First-principles data

When S_Ge at the a-Ti0.33(Si,Ge)0.67/Si0.5Ge0.5 interface (layer 1, site 4, neighbors: 2 Ti + 2 Ge + 1 Si, sample 2) is calculated with r2SCAN (VASP, relaxed), the segregation energy with respect to a bulk site is -1.84 eV, the ΔΦ_Bn is -0.309 eV and the ΔV (doped − undoped) is 3.98 Å3.

When antimony replacing silicon at site 4 (surrounded by 1 Ti and 4 Si) in atomic plane 2 of sample 15 of an amorphous Ti0.50Si0.50 contact on silicon is calculated with r2SCAN (our DFT code, on VASP's structure), the segregation energy with respect to a bulk site is -0.669 eV and the ΔΦ_Bn is -0.229 eV.

We ran r2SCAN (VASP, relaxed, force limit: 0.01) on Si-site Ga at the junction of amorphous Ti0.33(Si,Ge)0.67 with Si0.5Ge0.5 (sample no. 2, layer 2, site no. 1, local environment: 2 Ge, 2 Si) and found that its segregation energy with respect to a bulk site is 0.019 eV, its ΔΦ_Bn is 0.305 eV and its ΔV (doped − undoped) is 0.373 Å3.

We ran PET-MAD (a learned potential, unrelaxed) on Se_Ge at the a-Ti0.50(Si,Ge)0.50/Si0.5Ge0.5 interface (layer 1, site 3, neighbors: 3 Ti + 2 Ge + 1 Si, sample 2) and found that its segregation energy with respect to a bulk site is -1.29 eV.

We ran r2SCAN (VASP, relaxed, spin orbit: False) on In for Si in plane 2 (site 1, with 1 Ti and 4 Si as neighbours) at a contact of amorphous Ti0.50Si0.50 on Si, sample 2 and found that its segregation energy with respect to a bulk site is -1.32 eV, its ΔΦ_Bn is 0.147 eV and its ΔV (doped − undoped) is 8.42 Å3.

When the a-Ti0.50Si0.50/Si contact with Si-site Se in the film (wide sample #4, site #2, neighbors 5 × Ti, 2 × Si) is calculated with PET-MAD (a learned potential, unrelaxed), the segregation energy with respect to a bulk site is -1.41 eV.

We ran PET-MAD (a learned potential, unrelaxed) on the sulfur dopant replacing silicon at film site 3, next to 5 Ti and 2 Si atoms, in sample 3 of an amorphous Ti0.50Si0.50 contact to silicon and found that its segregation energy with respect to a bulk site is -2.14 eV.

When Si-site As at the junction of amorphous Ti0.50(Si,Ge)0.50 with Si0.5Ge0.5 (sample no. 3, layer 2, site no. 2, local environment: 2 Ge, 2 Si) is calculated with r2SCAN (VASP, relaxed), the segregation energy with respect to a bulk site is -0.842 eV, the ΔΦ_Bn is -0.0957 eV and the ΔV (doped − undoped) is 8.27 Å3.

When Sn in a void of the film (site 2, with 2 Ti and 6 Si as neighbours) at a contact of amorphous Ti0.33Si0.67 on Si, sample 3 is calculated with r2SCAN (VASP, relaxed), the segregation energy with respect to a bulk site is 0.708 eV, the ΔΦ_Bn is -0.122 eV and the ΔV (doped − undoped) is 15.9 Å3.

When Al for Si in plane 2 (site 3, with 1 Ti and 4 Si as neighbours) at a contact of amorphous Ti0.50Si0.50 on Si, sample 7 is calculated with HSE06 + SOC, the segregation energy with respect to a bulk site is -1.38 eV and the ΔΦ_Bn is 0.270 eV.

When the gallium dopant replacing silicon at film site 5, next to 7 Ti and 1 Si atoms, in sample 9 of an amorphous Ti0.50Si0.50 contact to silicon is calculated with HSE06 (VASP, unrelaxed), the segregation energy with respect to a bulk site is -0.697 eV and the ΔΦ_Bn is 0.0573 eV.

We ran r2SCAN (VASP, relaxed, force limit: 0.01, spin orbit: False) on the In-doped a-Ti0.50(Si,Ge)0.50/Si0.5Ge0.5 contact (sample 7, dopant on Ge site 3 in plane 1, with 2 Ge and 2 Si neighbors) and found that its segregation energy with respect to a bulk site is -1.12 eV, its ΔΦ_Bn is 0.380 eV and its ΔV (doped − undoped) is 5.10 Å3.